DFT results

Task: estimate the SevenNet-0+D3(BJ) (machine-learned potential) result for orthorhombic NaGaO2 in Pna21.
Answer: Voigt–Reuss–Hill shear modulus 29.78 GPa, E_Hill 78.94 GPa, ν (Hill average) 0.325, isotropic aggregate VP 5.437 km s⁻¹, polycrystalline shear wave velocity 2.766 km s⁻¹ and Debye temperature (elastic) 389.5 K

Task: estimate the DFT (PBE) result for trigonal ordered CdS0.5Se0.5 in P3m1 (-1.5% axial strain in the [0001] direction) (remark: without LO-TO splitting).
Answer: highest Γ-point phonon frequency 251 cm⁻¹

Task: estimate the PBE+D3(BJ) result for ScTaSb2Cl2 in P2/m (at 6 GPa).
Answer: unit cell dimension a 6.234 Å, cell length b 3.066 Å, c-axis length 6.485 Å, theoretical density 7.257 g/cc, ⟨dNN⟩ 2.599 Å and shortest Cl–neighbor distance in the first coordination shell 2.488 Å

Task: estimate the PBE+D3(BJ) result for Ga4Se3S in P3m1.
Answer: volume 23.8 Å³/atom

Task: estimate the MS2 result for Ru2CoNiAl4 in R-3m.
Answer: electronic density of states near the Fermi level (within about 0.2 eV) 0.194 states/eV per atom

Q: What does mBJ give for rhombohedral ordered CdS0.6Se0.4 in R3m (at a pressure of 2 GPa)?
A: The hole conductivity effective mass (directional harmonic mean) is 0.494 mₑ.

Q: What does PBE+U give for hexagonal InZn4VO7 in P63/mmc?
A: The net magnetization is 0.15 μB per atom.

Task: estimate the PBEsol+D3(BJ) result for trigonal ordered MgS0.5Se0.5 in P3m1.
Answer: calculated direct gap Eg,dir 2.700 eV